First-principles data

[ωB97X-D3(BJ)] the transition state of the gas-phase ligand exchange RuF5 + SiH3N(CH3)2 → Ru(N(CH3)2)F4 + SiH3F, quartet path: r_Ru–F (breaking bond) = 2.03 Å, MBO of the breaking Ru–F bond = 0.41, r_Si–N (breaking bond) = 2.10 Å, MBO of the breaking Si–N bond = 0.50, forming Ru–N bond length = 2.01 Å, Mayer bond order of the incipient Ru···N bond = 0.73
[ωB97X-D3(BJ)] metathesis reaction RuF₅ + AlI₃ → RuF₄I + AlFI₂ in the gas phase: R_Ru–F (reacting bond in reactant 1) = 1.83 Å, Ru–F Mayer bond order in the first reactant (reacting bond) = 0.89, Ru Hirshfeld charge (first reactant) = 1.02 e, bond distance d(Al–I) (reactant 2, reacting bond) = 2.43 Å, MBO of the reacting Al–I bond in reactant 2 = 1.29, Hirshfeld partial charge on the Al atom of the second reactant = 0.35 e